Simulation summary

one V atom on free-standing monolayer 1H-WSe2 with O in place of one Se of the upper face | HSE06+rVV10 on r2SCAN+rVV10 geometries (remark: not checked against measurements; the path crosses beside the opening; from below, a trap on the path costs more to leave; assumes that the spin changes freely) | barrier to pass through the sheet from where it lands (from above): 2.08 eV | barrier to pass through the sheet from where it lands (from below): 1.60 eV
amorphous indium gallium zinc oxide with an atomic ratio of In:Ga:Zn = 2:1:2, Zn atom (bonded to 4 O; 3.11 Å from the defect) at an O vacancy holding two H (charge +2; as one H on metal and a hydroxyl; the missing O was bonded to 1 In, 1 Ga and 1 Zn; nearest metals Ga at 1.7 Å, In at 2.3 Å, Zn at 2.4 Å, In at 3.3 Å and Zn at 3.4 Å) | DFT (r2SCAN) (remark: such values missed their lab check; a learned potential made the glass) | quadrupole coupling C_Q of ⁶⁷Zn: 21.2 MHz | field-gradient asymmetry η: 0.49
hydroxylated m-HfO₂(1̄11) slab with 2.3 singly coordinated and 2.3 bridge-bonded OH groups per nm² of surface, C atom (bonded to N and 3 C) of intact adsorbed tBuNH2, adsorbate coverage of 0.76 per nm² | HSE06 ΔSCF on r2SCAN+rVV10 geometries (remark: not checked against measurements) | core-level C 1s binding-energy shift (relative to C bonded to N and 3 C in gaseous tBuNH2): -0.18 eV
uncovered (111) face of aluminum, N atom (bonded to 2 C and Hf; one of 2 alike) of intact adsorbed Hf(NEtMe)4, adsorbate coverage of 0.69 per nm² | PBEsol ΔSCF on r2SCAN+rVV10 geometries (remark: its lab check passed, but had no case like this; the hole is probably overscreened in this small cell) | core-level N 1s binding energy (from the Fermi level, calibrated to one measured line): 398.77 eV
the aqueous cleavage of the Ge-O bond of Ge(OH)3-OSiH3 (a cluster model of SiGe's oxide) by HF, 6 further explicit waters, etchant at 1 mol/L, associative path | PBE0-D3(BJ)/SMD//B3LYP-D4 (remark: this method missed its lab check) | Gibbs energy of the reactant complex relative to the separated reactants (25 °C): 15.0 kJ/mol | Gibbs energy of the first transition state relative to the separated reactants (Ge-F forms, 25 °C): 35.8 kJ/mol | Gibbs energy of the first intermediate relative to the separated reactants (adduct, 25 °C): 16.8 kJ/mol | Gibbs energy of the second transition state relative to the separated reactants (2 H transfers, 25 °C): 30.7 kJ/mol | Gibbs energy of the second intermediate relative to the separated reactants (adduct, 25 °C): 25.2 kJ/mol | Gibbs energy of the third transition state relative to the separated reactants (Ge-O breaks, 25 °C): 39.9 kJ/mol
Ir (#225), kink in the A-type step on the (111) surface, for the iridium atom having 11 neighbors in a 3.25 Å radius, on the unreconstructed high-index (659) face with one kink every 9.5 Å and 8.9 Å wide terraces | DFT-PBEsol | outward displacement from the bulk site (normal to the vicinal surface): 0.07 Å | mean change in its bond lengths from the bulk: -0.2 % | centre of its occupied d states (relative to the Fermi level): -3.61 eV
short-circuited Hf/wz-Zn₀.₆₇Mg₀.₃₃O/Hf heterostructure with all layers (0001)-oriented, 8 cation layers thick, ordered alloy with zigzag minority-cation chains, hcp Hf strained to match the film, single domain | PBEsol on r2SCAN+rVV10 geometries (remark: the same calculation in HSE06 missed its lab check; an interface reacted; a band edge is near the Fermi level in r2SCAN+rVV10, so carriers may spill into the film) | electron barrier (interface that the polarization points away from): -0.60 eV | electron barrier (interface that the polarization points toward): -0.49 eV | hole barrier (interface that the polarization points away from): 2.21 eV | hole barrier (interface that the polarization points toward): 2.11 eV
InGaZnO₄ (amorphous, 6.9 surface OH per nm²), surface In atom (bonded to 4 O; 1.2 Å below the adsorbate-free surface's top heavy atom) beside the adsorbed product of the step O-H* + O-ZnEt* → (O)2Zn* + C2H6 (earlier: ZnEt2 binds at O-H and loses Et as C2H6), adsorbate coverage of 0.86 per nm² | PBEsol ΔSCF on r2SCAN+rVV10 geometries (remark: its lab check passed, but had no case like this; one small patch, and a learned potential made the glass; the surface is metastable, as it has a lower form; the product may have lower forms) | core-level In 3d5/2 binding-energy shift (relative to the substrate's own line): 0.71 eV
the reaction [CH3][N]1[SiH]2[N]([CH3])[C]12[CH3]* → cyclo[C(CH3)N(CH3)SiHN(CH3)]* on Ni/Si-terminated NiSi(010) (axes b < a < c) | harmonic transition-state theory on r2SCAN+rVV10//rev-vdW-DF2 (remark: the same calculation in rev-vdW-DF2 missed its lab check on barriers; it probably has a faster way to split; an earlier saddle may be higher; further bonds break past the saddle) | log10 of the backward rate constant in s⁻¹ (300 °C): 12.3 | log10 of the reaction probability per collision from the gas (300 °C): 0.0
monoclinic HfO₂(001) sandwiched between Ti₃AlC(001) electrodes, C atom (bonded to 5 Ti at 2.02 to 2.09 Å and 1 Al at 2.07 Å; bonded to the added Al; 2.1 Å into the electrode from the electrode's outer plane) at Al on Ti's site (in the electrode's outer plane) in a stack | LAK ΔSCF on r2SCAN geometries (remark: atoms' shifts narrowly missed their lab check; one small model of the interface; the stack's own moments are left out) | core-level C 1s binding-energy shift (relative to the same atom without the defect): 0.07 eV
antipolar orthorhombic (Pbca) ZrO2 with Ti on 12.5% of the cation sites, clamped to the polar phase's (111) plane at 0% biaxial strain, in its own lowest orientation, one quasi-random Zr28Ti4O64 cell | r2SCAN+rVV10 | mean Bader charge of Ti: 2.36 e | mean Bader charge of Zr: 2.69 e | mean Bader charge of O: -1.32 e
amorphous indium gallium zinc oxide with an atomic ratio of In:Ga:Zn = 10:1:1, Ga atom (neighbours O at 1.83, 1.85 and 1.87 Å; H at 1.63 Å; nearest metal Ga at 2.98 Å; 1.63 Å from the defect) at an O vacancy holding one H (charge +1; as H on metal; the missing O was bonded to 2 Ga and 1 Zn; nearest metals Ga at 1.8 Å, Zn at 1.9 Å, Ga at 2.8 Å, Ga at 3.2 Å and In at 3.5 Å) | HSE06 on r2SCAN geometries (remark: such values missed their lab check; a learned potential made the glass) | quadrupole coupling C_Q of ⁷¹Ga: -7.1 MHz | field-gradient asymmetry η: 0.07
2H-WSe2 (P63/mmc), Re on W's site, net spin 0 μB at charge +1 and 1 μB at charge 0 | r2SCAN + one-dimensional multiphonon theory with HSE06 coupling (remark: from an extrapolated curve; other routes probably dominate; such values missed their lab check badly, and real capture can be far faster) | direct multiphonon capture cross-section at 300 K (hole capture at charge 0): 1.4e-22 cm²
(111) facet of CaF₂, reaction Ca(OCH3)2* → Ca vacancy + Ca(OCH3)2(g) at a top Ca atom (originally bonded to 7 F), 1.52 nm² slab cell | rev-vdW-DF2//r2SCAN+rVV10 (remark: not checked against measurements) | desorption energy of the etch product: 5.72 eV
hexagonal GaN, Ca–Mg defect pair (Ca_Ga–Mg_Ga), charge -1, spin 1/2, about Cs symmetry, nucleus: N with 2 Ga at 1.93 Å, 1 Mg at 2.09 Å and 1 Ca at 2.23 Å, with the most spin | hybrid DFT (HSE06) | principal ¹⁴N hyperfine value (smallest in size): -11.9 MHz | principal ¹⁴N hyperfine value (middle in size): -12.1 MHz | principal ¹⁴N hyperfine value (largest in size): 99.7 MHz | core-polarization part of the isotropic ¹⁴N hyperfine coupling: -37.6 MHz
Si dangling bond back-bonded to three C atoms near the Al₂O₃/4H-SiC(0001) interface, 0.8 Å into the 4H-SiC from interface 1, the Si face, (0001), of 4H-SiC against Al2O3, total charge 0, reaction: Si• + HCl → Si-Cl + H | RPBE (remark: one path at one site in one model; not checked against measurements) | reaction energy from separated reactants to separated products: 0.95 eV